{"compound": "MgTeO₄", "space_group": "P2/c", "system": "Teᵢ", "method": "r2SCAN with HSE06 band edges", "no. of unpaired electrons for defect charge +4": 0.00, "no. of unpaired electrons for defect charge +3": 1, "no. of unpaired electrons for defect charge +2": 0.00}
{"compound": "SrZr₄(PO₄)₆", "space_group": "R3̄", "system": "Li_Sr", "method": "r2SCAN with HSE06 band edges", "remark": "further charges may be stable", "no. of unpaired electrons for defect charge 0": 1, "no. of unpaired electrons for defect charge -1": 0.00}
{"compound": "orthorhombic Zr₂WO₄(PO₄)₂", "system": "W_Zr", "method": "r2SCAN with HSE06 band edges", "no. of unpaired electrons for defect charge +2": 0.00, "no. of unpaired electrons for defect charge +1": 1, "no. of unpaired electrons for defect charge 0": 2, "no. of unpaired electrons for defect charge -1": 3}
{"compound": "Ga₄Se₃S", "space_group": "P6₃mc", "system": "Vac_Se, site 2a: 0 0 0.36", "method": "r2SCAN+rVV10 with HSE06 band edges", "no. of unpaired electrons for defect charge 0": 0.00, "no. of unpaired electrons for defect charge -1": 1, "no. of unpaired electrons for defect charge -2": 0.00}
{"compound": "BaSbO₂Cl", "space_group": "Cmcm", "system": "La_Ba", "method": "r2SCAN with HSE06 band edges", "remark": "further charges may be stable", "no. of unpaired electrons for defect charge +1": 0.00, "no. of unpaired electrons for defect charge 0": 1}
{"compound": "LaSeF", "space_group": "P6₃/mmc", "system": "Laᵢ", "method": "r2SCAN with HSE06 band edges", "remark": "further charges may be stable", "no. of unpaired electrons for defect charge +3": 0.00, "no. of unpaired electrons for defect charge +2": 1}
{"compound": "Ag₂In₂TeSe₃", "space_group": "C2", "system": "Vac_Te", "method": "r2SCAN+rVV10 with HSE06 band edges", "remark": "further charges may be stable", "no. of unpaired electrons for defect charge +2": 0.00, "no. of unpaired electrons for defect charge 0": 0.00, "no. of unpaired electrons for defect charge -1": 1}
{"compound": "Mg₄HgS₅", "space_group": "R3m", "system": "S_Hg", "method": "r2SCAN with HSE06 band edges", "remark": "further charges may be stable", "no. of unpaired electrons for defect charge +2": 0.00, "no. of unpaired electrons for defect charge +1": 1, "no. of unpaired electrons for defect charge 0": 0.00, "no. of unpaired electrons for defect charge -2": 0.00}
{"compound": "W₂SeS₃", "space_group": "Pm", "system": "Re_W, 1b position, fractional coordinates 0.49, 0.5, 1.0", "method": "r2SCAN+rVV10 with HSE06 band edges", "no. of unpaired electrons for defect charge +1": 0.00, "no. of unpaired electrons for defect charge 0": 1}
{"compound": "MgCdSe₂", "space_group": "R3m", "system": "Co_Mg", "method": "r2SCAN+rVV10 with HSE06 band edges", "no. of unpaired electrons for defect charge +1": 4, "no. of unpaired electrons for defect charge 0": 3}
{"compound": "BeSnAsP", "space_group": "I2₁2₁2₁", "system": "Vac_Sn", "method": "r2SCAN with HSE06 band edges", "no. of unpaired electrons for defect charge +1": 1, "no. of unpaired electrons for defect charge 0": 0.00}
{"compound": "cubic diamond (C)", "system": "Pᵢ", "method": "r2SCAN with HSE06 band edges", "no. of unpaired electrons for defect charge +2": 1, "no. of unpaired electrons for defect charge +1": 0.00, "no. of unpaired electrons for defect charge 0": 1, "no. of unpaired electrons for defect charge -1": 0.00, "no. of unpaired electrons for defect charge -2": 1}